{"formula": "AuS", "sg": "C2/m", "case": "-0.75% biaxial strain in the (100) plane", "xc": "HSE06+D3", "maximum first-shell Au–neighbour separation r_max [Å]": 2.349, "out-of-plane strain normal to (100) [%]": 0.970}
{"formula": "AuC2N3", "sg": "Cmcm, no. 63", "case": "biaxially strained by +1.2% in the (001) plane", "xc": "HSE06+D3", "maximum first-shell Au–neighbour separation r_max [Å]": 1.953, "out-of-plane strain normal to (001) [%]": -0.203}
{"formula": "Au3Cu5", "sg": "Cmmm, no. 65", "case": "pressurized to 9 GPa", "xc": "DFT (r2SCAN)", "maximum first-shell Au–neighbour separation r_max [Å]": 2.759, "ΔV/V [%]": -4.823}
{"formula": "V2Au", "sg": "C2/m, no. 12", "case": "uniaxially strained by -1.6% along [001]", "xc": "DFT (r2SCAN)", "maximum first-shell Au–neighbour separation r_max [Å]": 3.251, "average Poisson strain [%]": 0.646}
{"formula": "NbAu5", "sg": "Cmmm, no. 65", "xc": "DFT (r2SCAN)", "maximum first-shell Au–neighbour separation r_max [Å]": 3.028}
{"formula": "MgAu2F8", "sg": "C2/m, no. 12", "case": "biaxially strained by -3% in the (001) plane", "xc": "r2SCAN+D3(BJ)", "maximum first-shell Au–neighbour separation r_max [Å]": 1.938, "out-of-plane strain normal to (001) [%]": 1.751}
{"formula": "AuGeAs2", "sg": "C2/m", "case": "+2% biaxial strain in the (100) plane", "xc": "DFT (r2SCAN)", "maximum first-shell Au–neighbour separation r_max [Å]": 2.821, "out-of-plane strain normal to (100) [%]": -0.528}
{"formula": "TaAu5", "sg": "C2/m, no. 12", "case": "pressurized to 9 GPa", "xc": "DFT (r2SCAN)", "maximum first-shell Au–neighbour separation r_max [Å]": 3.056, "ΔV/V [%]": -4.912}